First-principles data

DFT-LDA gives polar orthorhombic ZrO2 whose cation sites are 6.25% La and 3.12% Si, with 1.56% of the O sites vacant to compensate (stress-free, one quasi-random Zr29La2SiO63 cell) (remark: not checked against measurements) a lattice constant a of 5.216 Å, a lattice constant b of 5.056 Å and a lattice constant c of 5.081 Å. r²SCAN+rVV10 predicts that the 180° domain wall on (10-10) in wurtzite Ga0.870Sc0.130N (the zigzag inversion boundary IDB*, one random arrangement of 216 sites) has a lattice constant a (of a single domain) of 3.221 Å and a lattice constant c (of a single domain) of 5.196 Å. r²SCAN+rVV10 gives Hf0.5Zr0.5O2 (polar orthorhombic, No. 29) doped with Ta on 6.25% of cation sites and N on 3.12% of anion sites (stress-free, one quasi-random Hf15Zr15Ta2O62N2 cell) (remark: not checked against measurements) a lattice constant a of 5.246 Å, a lattice constant b of 5.031 Å and a lattice constant c of 5.060 Å. r²SCAN predicts that rs-GaN with 6.25 cation% Zn and 2.08 cation% Mo (stress-free, one quasi-random Ga44Zn3MoN48 cell) (remark: not checked against measurements) has a lattice constant a of 4.234 Å. r²SCAN+rVV10 gives perovskite-type CaTiO3 ((001) film clamped to the lattice of SrRuO3, space group Pmn21, pseudocubic axes a ≤ b) (remark: not checked against measurements) a lattice constant a of 3.910 Å, a lattice constant b of 3.910 Å, a lattice constant c of 3.747 Å, a volume per formula unit of 57.28 Å³ and a mean bond angle at the anions that join octahedra of 154.0 degrees. r²SCAN+rVV10 gives wurtzite GaN with La on 33.3% of the cation sites (stress-free, one quasi-random Ga32La16N48 cell) (remark: not checked against measurements) a lattice constant a of 3.431 Å and a lattice constant c of 5.520 Å. r²SCAN+rVV10 predicts that a (100) superlattice of rutile TiO2 and HfO2 (3 and 1 cation planes in turn, stress-free, space group P2, the ideal rutile cell's axes) (remark: not checked against measurements) has a lattice constant a of 4.642 Å, a lattice constant b of 4.637 Å, a lattice constant c of 3.038 Å, a volume per formula unit of 32.70 Å³ and a largest deviation of a cell angle from 90° of 0.3 degrees. DFT-LDA predicts that rutile TiO2 with 2 Ga for Ti and 1 O vacancy in 16 formula units (lowest arrangement found, stress-free, space group Cm, the ideal rutile cell's axes a ≤ b) (remark: not checked against measurements) has a lattice constant a of 4.550 Å, a lattice constant b of 4.550 Å, a lattice constant c of 2.927 Å, a volume per formula unit of 30.30 Å³ and a largest deviation of a cell angle from 90° of 0.9 degrees.